interstitial Cu in amorphous Si2N2O, q = +1, mean over supercells by r²SCAN (remark: a learned potential made the glass; the guest binds to a flaw of the glass in some cells) -> Cu Bader charge, initial configuration of migration 0.62 e, total magnetic moment in the initial state of migration 0 Bohr magnetons, nearest-neighbour distance of Cu in the initial state of migration 1.88 Å, strain energy of the amorphous host at the initial state of the hop 0.51 eV
extra Cu atom in porous organosilicate dielectric (SiCOH) with 2 CH3 : 3 Si, charge state -1, averaged over the lowest-energy site in each cell by r²SCAN (remark: the glass is a bond-switching model) -> Bader charge of Cu 0.16 e, N↑ − N↓ 0 Bohr magnetons
clean Cu(111), surface Cu atom (bonded to 9 Cu, and to I of the adsorbate; level with the adsorbate-free surface's top heavy atom; one of 10 alike) beside reacted SnI4 (split into I2Sn (on Cu) and 2 × I (on Cu)), adsorbate coverage of 1.14 per nm² by r2SCAN on r2SCAN+rVV10 geometries (remark: other products may be lower) -> ground-state partial charge on Cu from Bader analysis 0.06 e, Bader charge on core-ionised Cu, counting the hole's positive charge 0.57 e, range (max − min) of Cu 2p3/2 shifts over like atoms in the initial-state approximation 0.07 eV
amorphous SiO2 (densified) containing one interstitial Cu atom, charge state +1, averaged over the lowest-energy site in each cell by r²SCAN (remark: the glass is a bond-switching model) -> Bader charge of Cu 0.74 e, N↑ − N↓ 0 Bohr magnetons
Ta2C [P-3m1], interstitial Cu by r²SCAN -> Bader charge on Cu -1.44 e, Cu site moment, m(Cu) 0.0 Bohr magnetons, defect relaxation volume 15.1 Å^3, minimum Cu-Ta distance 2.34 Å, minimum Cu-C distance 2.52 Å
TaC (tantalum carbide) [Fm-3m], copper atom occupying a carbon lattice site by r²SCAN -> Bader charge on Cu -1.08 e, Cu site moment, m(Cu) 0.0 Bohr magnetons, defect relaxation volume 8.5 Å^3, minimum Cu-Ta distance 2.41 Å
Rh [Fm-3m], copper diffusion via vacancies, on the Rh sublattice, in a pair with one Rh vacancy by r²SCAN -> copper Bader net charge in the minimum-energy state 0.23 e, Cu magnetic moment in the lowest-energy configuration 0.0 Bohr magnetons, relaxation volume Ω_rel of the lowest-energy state -6.5 Å^3, closest Cu-Rh contact in the lowest-energy structure 2.67 Å
an extra Cu atom in organosilicate glass (SiCOH) with one methyl group to three Si, charge +1, mean over cells by r²SCAN (remark: the glass is a bond-switching model) -> Bader charge of Cu at the migration saddle point 0.72 e, net spin moment at the migration saddle point 0 Bohr magnetons, d_NN(Cu) at the migration transition state 1.82 Å, strain energy of the amorphous host at the migration saddle point 0.60 eV